First-principles data

At the PBEsol + non-self-consistent spin-orbit coupling on rescaled r2SCAN geometries level, an unsupported 0.63-nm-thick nanosheet with (110) faces, made of platinum dialuminide (PtAl2) in Fm-3m (3 atomic layers thick, [1-10] transport direction, T = 300 K) (remark: not checked against measurements) shows a Sharvin conductance per width GSh/W at a Fermi-level offset of -0.2 eV of 4.83 G₀/nm, a Sharvin conductance per width GSh/W at a Fermi-level offset of -0.1 eV of 5.30 G₀/nm, a Sharvin conductance per width GSh/W at a Fermi-level offset of +0.1 eV of 4.40 G₀/nm and a Sharvin conductance per width GSh/W at a Fermi-level offset of +0.2 eV of 4.07 G₀/nm. At the r2SCAN level, a Ga atom (with a share of the trapped electrons; neighbours O at 1.85, 1.90 and 1.90 Å; nearest metal Ga at 2.43 Å; 1.11 Å from the defect) at an O vacancy (charge 0; the missing O was bonded to 1 In and 2 Ga; nearest metals Ga at 1.1 Å, Ga at 1.7 Å, In at 2.6 Å, In at 3.0 Å and Zn at 3.3 Å) in amorphous In-Ga-Zn oxide (In:Ga:Zn = 2:1:1) (remark: such values missed their lab check; a learned potential made the glass) shows a C_Q(⁷¹Ga) of 26.7 MHz and a quadrupolar asymmetry parameter ηQ of 0.61.